First-principles data

DFT (LDA) gives a MoTi$_{3}$N$_{2}$(100) slab (Imm2) (4.1 Å thick layer) a density of states N(E) averaged over approximately E$_{F}$ ± 0.2 eV of 0.808 states/eV per atom. DFT (LDA) gives an Al$_{3}$CuNi(11-20) slab (P3m1) (6.1 Å thick layer) a density of states N(E) averaged over approximately E$_{F}$ ± 0.2 eV of 0.357 states/eV per atom. DFT-PBEsol predicts that CuY (Pm-3m) has a density of states N(E) averaged over approximately E$_{F}$ ± 0.2 eV of 0.599 states/eV per atom and an average band velocity magnitude at E$_{F}$ of 5.696 10⁵ m/s. DFT-PBE predicts that a TiZrSi$_{2}$(010) slab (P2$_{1}$/m) (7.4 Å thick layer) has a density of states N(E) averaged over approximately E$_{F}$ ± 0.2 eV of 0.590 states/eV per atom. DFT-PBE gives NbTiO$_{4}$ (I-4m2) a density of states N(E) averaged over approximately E$_{F}$ ± 0.2 eV of 0.593 states/eV per atom, a spin polarisation near the Fermi level of 72.18 % and a maximum site-projected spin moment of 0.452 Bohr magnetons. DFT-PBEsol predicts that PdBi$_{2}$ (I4/mmm) has a density of states N(E) averaged over approximately E$_{F}$ ± 0.2 eV of 0.425 states/eV per atom and an average band velocity magnitude at E$_{F}$ of 8.484 10⁵ m/s. RPBE gives Ru (ruthenium) (Fm-3m) a density of states N(E) averaged over approximately E$_{F}$ ± 0.2 eV of 1.060 states/eV per atom and an average band velocity magnitude at E$_{F}$ of 6.943 10⁵ m/s. r²SCAN+rVV10 gives a ZnNiLa(10-10) slab (P-62m) (6.2 Å thick layer) a density of states N(E) averaged over approximately E$_{F}$ ± 0.2 eV of 0.858 states/eV per atom. rSCAN predicts that CdSnAs$_{2}$ (cadmium tin arsenide) (R-3m) has a density of states N(E) averaged over approximately E$_{F}$ ± 0.2 eV of 0.521 states/eV per atom and an average band velocity magnitude at E$_{F}$ of 7.685 10⁵ m/s. DFT-PBE predicts that a ZnAg$_{3}$(111) slab (Pm-3m) (11.5 Å thick layer) has a density of states N(E) averaged over approximately E$_{F}$ ± 0.2 eV of 0.307 states/eV per atom. DFT (LDA) predicts that the (100) surface of TiAl4 (C2/m) (10.8 Å film) has a density of states N(E) averaged over approximately E$_{F}$ ± 0.2 eV of 0.567 states/eV per atom. DFT-PBEsol predicts that the (11-20) surface of HfWN2 (P-6m2) (4.4 Å film) has a density of states N(E) averaged over approximately E$_{F}$ ± 0.2 eV of 0.777 states/eV per atom. BLYP gives a (110)-oriented film of ZnNi (roughly 8 Å in thickness, outermost Zn sites occupied by Hg) a density of states N(E) averaged over approximately E$_{F}$ ± 0.2 eV of 0.566 states/eV per atom. DFT (LDA) predicts that a (101)-oriented film of CuO (cupric oxide) (roughly 8 Å in thickness, outermost O sites occupied by Se) has a density of states N(E) averaged over approximately E$_{F}$ ± 0.2 eV of 0.553 states/eV per atom and a maximum site-projected spin moment of 0.000 Bohr magnetons. DFT-PBE predicts that a CsCl-type MnNi(110) slab (10.1 Å thick layer) has a density of states N(E) averaged over approximately E$_{F}$ ± 0.2 eV of 0.634 states/eV per atom, a spin polarisation near the Fermi level of -25.08 % and a maximum site-projected spin moment of 3.577 Bohr magnetons. DFT-PBEsol predicts that NiFeB$_{2}$ (P2$_{1}$/m) has a density of states N(E) averaged over approximately E$_{F}$ ± 0.2 eV of 0.401 states/eV per atom.